When the (10-10) surface of Y3IrNi2Al3 (#189) (d_slab = 12.1 Å) is calculated with DFT (r2SCAN), the specific surface energy is 1.56 J/m2.

We ran DFT (r2SCAN) on Hf6Al2N (#225) and found that its density of states N(E) averaged over approximately EF ± 0.4 eV is 0.748 states/eV per atom.